Computed values

[r²SCAN] LaZrIr in Cmcm: formation enthalpy = -0.66 eV atom⁻¹
[r²SCAN] Bi1 O6 Sr2 V1 in Cmc2_1, No. 36: density ρ = 5.33 g cm⁻³, energy relative to the most stable decomposition products = -2 meV/atom, atomization energy per atom = 5.42 eV atom⁻¹
[r2SCAN+U] K2NiF4-type SrLaCoO4 in I4mm, No. 107: density ρ = 6.53 g cm⁻³
[r2SCAN+U] Ge1 Ni1 O4 Zn1 in P4_122, No. 91: formation enthalpy = -1.74 eV atom⁻¹
[r2SCAN+rVV10 with independent particles and HSE06's gap, at long wavelengths] Ba2 In1 Sb1 Se5 in Cmc2_1, No. 36: static birefringence Δn (IPA) = 0.244, long-wavelength refractive index (IPA) = 2.80
[r2SCAN+U] Cs4 Fe1 Mo3 O12 in Cc, No. 9: B0 = 28 GPa
[r2SCAN+U] Ba3 Mo2 O7 in I4/mmm, No. 139 (remark: the magnetic order is undecided): largest atomic magnetic moment = 1.06 μB, μ_0M_s = 0.00 T
[r²SCAN] Ca3 La1 Si8 in P-4m2, No. 115: modulus of rigidity (G) = 45 GPa, Young's modulus of elasticity = 111 GPa